DFT results

According to HSE06+TS (on r2SCAN+rVV10's structures), potassamide (P2<sub>1</sub>/m) (scheme: MBD-FI, parts: layers) (remark: unreliable with an alkali metal) has an exfoliation energy from HSE06 with the Tkatchenko–Scheffler correction of 105.5 meV Å⁻².
At the HSE06+TS (on r2SCAN+D4's structures) level, O<sub>9</sub>Sb<sub>2</sub>Si<sub>3</sub> (P6<sub>3</sub>/m) (scheme: MBD-FI, parts: layers) shows an exfoliation energy from HSE06 with the Tkatchenko–Scheffler correction of 40.1 meV Å⁻².
According to HSE06+TS (on r2SCAN+rVV10's structures), HIMgS (P6<sub>3</sub>mc) (scheme: MBD-FI, parts: layers) has an exfoliation energy from HSE06 with the Tkatchenko–Scheffler correction of 23.5 meV Å⁻².
According to HSE06+TS (on r2SCAN+rVV10's structures), 1T-titanium(IV) selenide (scheme: MBD-FI, parts: layers) has an exfoliation energy from HSE06 with the Tkatchenko–Scheffler correction of 31.45 meV Å⁻².
According to HSE06+TS (on r2SCAN+rVV10's structures), TiS3 (P21/m) (scheme: MBD-FI, parts: layers) has an exfoliation energy from HSE06 with the Tkatchenko–Scheffler correction of 28.4 meV Å⁻².
At the HSE06+TS (on r2SCAN+rVV10's structures) level, chromium germanium tritelluride (R-3) (scheme: MBD-FI, parts: layers) shows an exfoliation energy from HSE06 with the Tkatchenko–Scheffler correction of 20.8 meV Å⁻².
At the HSE06+TS (on r2SCAN+rVV10's structures) level, silicon(IV) selenide (P2<sub>1</sub>/c) (scheme: MBD, parts: layers) shows an exfoliation energy from HSE06 with the Tkatchenko–Scheffler correction of 15.6 meV Å⁻².
According to HSE06+TS (on r2SCAN+rVV10's structures), 1T-CrTe2 (P-3m1) (scheme: MBD-FI, parts: layers) has an exfoliation energy from HSE06 with the Tkatchenko–Scheffler correction of 29.27 meV Å⁻².
According to HSE06+TS (on r2SCAN+rVV10's structures), Cd(OH)Cl (P63mc) (scheme: MBD-FI, parts: layers) has an exfoliation energy from HSE06 with the Tkatchenko–Scheffler correction of 45.8 meV Å⁻².
According to HSE06+TS, NbTe2 (P-6m2) (scheme: MBD-FI, parts: layers) has an exfoliation energy from HSE06 with the Tkatchenko–Scheffler correction of 37.93 meV Å⁻².
At the HSE06+TS (on r2SCAN+rVV10's structures) level, 1T-platinum disulphide (scheme: MBD-FI, parts: layers) shows an exfoliation energy from HSE06 with the Tkatchenko–Scheffler correction of 22.2 meV Å⁻².
According to HSE06+TS (on r2SCAN+rVV10's structures), Ga<sub>2</sub>Mg<sub>2</sub>S<sub>2</sub>Se<sub>3</sub> (P-3m1) (scheme: MBD-FI, parts: layers) has an exfoliation energy from HSE06 with the Tkatchenko–Scheffler correction of 20.5 meV Å⁻².
At the HSE06+TS (on r2SCAN+rVV10's structures) level, CrO<sub>5</sub>P (P4/n) (scheme: MBD-FI, parts: layers) shows an exfoliation energy from HSE06 with the Tkatchenko–Scheffler correction of 26.63 meV Å⁻².